{"formula": "vitreous Al2SiO5", "case": "one He atom, bottleneck geometry for a single cell: centre to nearest atom of the empty glass 1.78 Å, ring composition 3 Al, 2 Si and 5 O, shortest guest–glass separation He···O 2.06 Å", "xc": "rev-vdW-DF2 on r2SCAN+rVV10 geometries", "remark": "not checked against measurements; a learned potential made the glass; counted from a lower form of the glass", "migration energy Em (deepest site to the peak of the lowest-barrier path across the glass) [eV]": 1.10}
{"formula": "non-crystalline SiBCN with 8 atom % H (represented by Si28B24N54C8H10)", "case": "one CH4 molecule, bottleneck site of one cell, centred 1.54 Å from the nearest atom of the original gas-free glass, encircled by 4 Si, 3 B and 7 N ring atoms, nearest contact hydrogen to boron at 1.56 Å", "xc": "rev-vdW-DF2 on r2SCAN+rVV10 geometries", "remark": "not checked against measurements; the glass is a bond-switching model; for the intact gas, which may also react with the glass; counted from a lower form of the glass", "migration energy Em (deepest site to the peak of the lowest-barrier path across the glass) [eV]": 4.71}